compound  case  method  net spin population (α − β) on V
[VOCl(OH)(H2O)2] in aqueous solution  distorted trigonal bipyramidal, doublet  ωB97M-V/SMD//B3LYP-D4 with no outer waters  1.11